DFT results

A 2D slab of Janus PtSSe in #156 (1-layer slab) was studied in DFT (PBE) (remark: doubtful), where its ionisation energy equals 6.13 eV.
The (001) face of NaCl-type InTe (d_slab = 18.5 Å) was studied in DFT (PBE), where its DOS within ~0.2 eV of E_F equals 0.448 states/eV per atom.
A 2D slab of SnVS4 was studied in DFT (PBEsol), where its ⟨d_NN⟩ equals 2.397 angstrom, its distance between the outermost atomic planes equals 2.869 angstrom, its cell parameter a equals 3.404 angstrom, its cell length b equals 6.214 angstrom and its average distance d_avg from S to the 3 nearest atoms equals 2.466 angstrom.
orthorhombic NiPdGe2 in #31 was studied in DFT (PBEsol), where its lowest zone-center optical phonon frequency (negative if imaginary) equals 89.80 1/cm.